Calculated properties

Formula & Space group & System & Functional & Remark & Result & measured \\
\hline
B5As2Sb3 & Imm2 & - & LDA & - & computed Eg^dir 0.804 eV & - \\
SrCuTeF & P4/nmm & +2.4% [100] uniaxial strain & LDA & - & computed Eg^dir 1.165 eV & - \\
tungsten trioxide & P21/c & - & LDA & doubtful: it includes the strain energy of another functional's geometry & ΔEf -2.5 eV atom⁻¹ & WO3 (yellow, P21/c): formation enthalpy -200.8 kcal/mol (298 K) \\
RbRhS2 & P-3m1 & - & PET-OMAD-S (machine-learned potential) & without LO-TO splitting & highest phonon wavenumber at q = 0 (without LO–TO splitting) 326 1/cm & - \\
VTi2Se6 & R-3 & - & rVV10 & without LO-TO splitting & highest phonon wavenumber at q = 0 (without LO–TO splitting) 285 1/cm & - \\
Ba3La4S9 & R3 & - & r²SCAN+D3(BJ)-ATM & doubtful: it includes the strain energy of another functional's geometry & ΔEf -2.5 eV atom⁻¹ & - \\
CaBi2O6 & P-31m & +0.5% biaxial strain parallel to (0001) & r²SCAN & without LO-TO splitting & highest phonon wavenumber at q = 0 (without LO–TO splitting) 575 1/cm & - \\
IrAsTe & Pmn21 & +2% biaxial strain in the (100) plane & optB86b-vdW & - & strain energy 12.63 meV atom⁻¹; mean biaxial stress (tension positive) 4.749 GPa & - \\
Sr2CuPbTe4 & P2/m & - & r²SCAN & - & average DOS within approximately ±0.2 eV of the Fermi level 0.569 states/eV per atom & - \\
germanium carbide & R-3m & -1% biaxial strain parallel to (0001) & HSE12s & - & computed Eg 1.0 eV & - \\
Ba2InO3F & P4/nmm & -2% biaxial strain parallel to (001) & r²SCAN & - & cell volume per atom 17 Å³ per atom & - \\
Y2GeC & R-3m & - & HSE06 & - & average DOS within approximately ±0.2 eV of the Fermi level 0.167 states/eV per atom; average electron speed at the Fermi level 9.729 10⁵ m/s & - \\